amorphous In-Ga-Zn-O (In:Ga:Zn = 1:2:1), O atom (bonded to 1 In, 2 Ga and 1 Zn at 1.85 to 2.24 Å) (the lower in coupling of 2 such), defect-free, melt-quenched sample 1 / HSE06 on r2SCAN geometries (remark: such values missed their lab check; a learned potential made the glass) / ¹⁷O NMR quadrupolar coupling parameter C_Q -2.33 MHz